First-principles data

With DFT (r2SCAN), we obtain for an In atom (bonded to 5 O; 2.82 Å from the defect) at interstitial H (charge -1; as H on metal; nearest metals In at 1.8 Å, Zn at 2.1 Å, In at 2.8 Å, Ga at 3.1 Å and Zn at 3.3 Å) in amorphous InGaZnO4 generated with a cooling rate of 270 K/ps (remark: not checked against measurements; a learned potential made the glass; usually not the lowest form at this charge; includes a lasting rearrangement of the glass; without the cell's charged background, about 0.2 eV higher per unit of positive charge; with the core hole its sign may differ) an initial-state chemical shift of the In 1s binding energy from its mean in the defect-free film of -0.17 eV and an initial-state contribution to the In 1s binding energy shift, referenced to the same atom with no defect present of -0.14 eV.